rev-vdW-DF2 run on SiHCl2* dissociation to SiHCl* + Cl* at the (321) surface of molybdenum (remark: this method missed its lab check) finished: activation energy from the adsorbed reactant = 0.04 eV
r2SCAN+rVV10//rev-vdW-DF2 run on the reaction Ru(cymene)* → Ru* + cymene* on Ru(0001), cymene: p-cymene (remark: the same calculation in rev-vdW-DF2 missed its lab check; the saddle has no imaginary mode on a rigid slab) finished: activation energy from the adsorbed reactant = 0.72 eV
r2SCAN+rVV10//rev-vdW-DF2 run on H transfer to the surface, AlH2(N(CH3)3)* → AlH(N(CH3)3)* + H*, on Rh(111) (remark: the same calculation in rev-vdW-DF2 missed its lab check; the slab's lower magnetic state isn't used) finished: activation energy from the adsorbed reactant = 0.06 eV